Calculated properties

Formula & Space group & Case & Functional & Remark & Result \\
\hline
the aqueous cleavage of the Si-O bond of Si(OH)2F-OSiH3 (a cluster model of SiO2) by HF & - & 4 further explicit waters, etchant at 1 mol/L, associative path & r2SCAN-D4/SMD//B3LYP-D4 & this method missed its lab check; in ωB97M-V/SMD it lies below a neighboring minimum, so is no barrier from that side & Gibbs energy of the third transition state relative to the separated reactants (Si-O breaks, 25 °C) 32.3 kJ/mol \\
dissociative attachment of an electron to an isolated BCl$_{3}$(py) molecule to give BCl$_{2}$(py) and an atomic chlorine anion & - & py: pyridine & CCSD(T)//ωB97X-D3(BJ) & not checked against measurements & thermochemical threshold energy at 0 K 0.21 eV \\
the reaction MoOCl3* → MoOCl2* + Cl* on Mo(110) precovered with 10.7 Si per nm² & - & 1.12 nm² cell & rev-vdW-DF2 & this method missed its lab check on clean surfaces' barriers; the surface itself rearranges & activation barrier from the adsorbed reactant 0.25 eV \\
amorphous InZnO_x (In/Zn = 1/2) & - & O atom (neighbours Zn at 1.97 Å (which has 4 O), Zn at 2.01 Å (4 O), In at 2.15 Å (6 O), Zn at 2.20 Å (4 O); 3.18 Å from the defect) at an O vacancy (charge 0; the missing O was bonded to 2 In and 2 Zn; nearest metals In at 1.7 Å, Zn at 2.1 Å, Zn at 2.4 Å, In at 2.6 Å and Zn at 3.2 Å), 1 eV line broadening, absolute energy scale set by the measured peak of ZnO & r2SCAN with half a core hole & such values missed their lab check; a learned potential made the glass; it may ionize in a larger cell & onset of the O K-edge absorption (where the cross-section reaches 0.25 Mb) 531.30 eV; centroid of the O K-edge absorption (over 528 to 548 eV) 538.59 eV; peak energy of the O K-edge absorption (1st of 5 peaks) 533.0 eV; peak energy of the O K-edge absorption (2nd of 5 peaks) 534.5 eV; peak energy of the O K-edge absorption (3rd of 5 peaks) 536.6 eV; peak energy of the O K-edge absorption (4th of 5 peaks) 538.9 eV \\
AlRu & #221 & unsupported (111) film with a thickness of 1.12 nm, made, 13 atomic layers, Al-terminated on both sides, T = 300 K, transport along [10$\bar{1}$], projected onto atomic spheres & r2SCAN & - & share of the ballistic conductance (layer 3 from the top, Al) 0.6 % \\
m-HfO$_{2}$ & - & carbon–lithium complex (C$_\text{O}$–Li$_\text{i}$), charge -1, on the O site with 4 Hf at 2.14 to 2.25 Å, atom: C with 1 Li at 2.13 Å, 4 Hf at 2.13 to 2.18 Å and 3 O at 2.67 to 2.73 Å, part of the defect & r2SCAN & - & Bader charge of C (ground state) -1.90 e \\
(OH + H)/Si$_{0.5}$Ge$_{0.5}$(100) (Si–OH and Ge–H on each dimer, alternate sides of the row) & - & N atom (in C8H25HfN4; bonded to H, 2 C and Hf) of reacted Hf(NMe2)4 (turned into C8H25HfN4 (with H from the slab, on O)), surface coverage 0.82 nm⁻² & r2SCAN on r2SCAN+rVV10 geometries & one random arrangement of the alloy; other products may be lower & Bader charge of N (ground state) -1.17 e; Bader charge of N (with the core hole, counting its charge) -1.20 e; adsorbate's gain of Bader electrons with the core hole (which overstates the charge transfer) 0.10 \\
monoclinic Ga$_{2}$O$_{3}$ & - & indium–sulfur complex (In$_\text{Ga}$–S$_\text{O}$), charge +1, spin 1/2, on the O site with 3 Ga at a mean 1.91 Å and the Ga site with 6 O at a mean 2.00 Å, about C1 symmetry, nucleus: Ga with 3 O at 1.81 to 1.83 Å and 1 S at 2.23 Å, 2.23 Å from the atom with the most spin & DD-PBE0 on HSE06 geometries & this charge is never the stable one; the isotropic part lacks core polarization & isotropic ⁶⁹Ga hyperfine coupling a -38.9 MHz; axial ⁶⁹Ga hyperfine coupling b (A∥ = a + 2b) -1.43 MHz \\
Si(111)-2×2 with adatoms plus rest atoms, clean & - & surface Si atom (bonded to 3 Si, and to Cl of the adsorbate; 0.2 Å above the adsorbate-free surface's top heavy atom) beside reacted SiMe3Cl (split into C3H9Si (on Si) and Cl (on Si)), surface coverage 0.65 nm⁻² & PBEsol ΔSCF on r2SCAN+rVV10 geometries & its lab check passed, but had no case like this; the real surface's full reconstruction is left out; other products may be lower & core-level Si 2p3/2 binding energy (from the vacuum level of the adsorbate-free surface, calibrated to one measured line) 105.14 eV; core-level Si 2p3/2 binding-energy shift (relative to the substrate's own line) 0.91 eV \\
CH$_{3}$CH$_{2}$CH$_{2}$CH$_{2}$* → CH$_{3}$CH$_{2}$CHCH$_{2}$* + H* on Ir(100) & - & - & rev-vdW-DF2 & not checked against measurements & reaction energy (each species adsorbed separately) -0.60 eV \\
Si(OEt)4 adsorbed on a free monolayer of WS2 & - & not dissociated, surface concentration 0.72E14 cm-2 & r2SCAN+rVV10 & - & deformation energy of the surface 0.00 eV; deformation energy of the adsorbate 0.03 eV; interaction energy of the deformed adsorbate and surface -0.74 eV; nonlocal dispersion term of the adsorption energy -0.57 eV \\
amorphous HfF4 & - & ligand transfer F* + CCl4 → Cl* + CFCl3, which hands Cl to a top Hf atom (originally bonded to 6 F), 1.39 nm² cell & ωB97M-V//r2SCAN+rVV10 & r2SCAN+rVV10 missed its lab check on barriers; one site of one small amorphous model; the saddle may be that of another motion & activation barrier (from the adsorbed state) 0.73 eV; transition-state energy (relative to the separated reactants) 0.24 eV; reverse barrier (from the adsorbed products) 0.55 eV; overall barrier (largest rise from any state to a later one, desorption included) 0.73 eV \\
IrO$_{2}$ & #136 & phosphorus interstitial defect (P$_\text{i}$), energetically preferred site: P bonded to 3 O, host Ir pushed off lattice sites & r2SCAN & rough, from a coarse k-mesh & relaxation volume 17.0 Å³ \\
wurtzite Al$_{0.67}$Sc$_{0.33}$N (0001) film on a Mo(110) bottom contact and under a W(110) top contact, electrodes shorted & - & 8 cation planes thick, ordered alloy with zigzag chains of the rarer cation, bcc Mo and bcc W strained to fit the film, abrupt single-domain model & LDA on r2SCAN+rVV10 geometries & not checked against measurements; such voltages were far off in lab checks, mostly with the wrong sign & built-in voltage (top electron barrier minus bottom, at zero displacement field) -0.02 V \\
4H-SiC & P63mc & C on Si's site next to Mg on Si's site, 4H polytype, charge -1, spin 1/2, on the quasi-cubic site of Si and the quasi-cubic site of Si, about C1 symmetry, nucleus: C with 3 Si at 1.82 to 1.83 Å and 1 Mg at 2.08 Å, 3.42 Å from the atom with the most spin & DD-PBE0 on HSE06 geometries & - & net spin on the atom (in its Voronoi cell) 0.027 electrons \\
TiSi$_{2}$ & #63 & chromium on the titanium site (Cr$_\text{Ti}$) & r2SCAN & not checked against measurements & solution energy (against bulk Cr and bulk Ti) 2.12 eV \\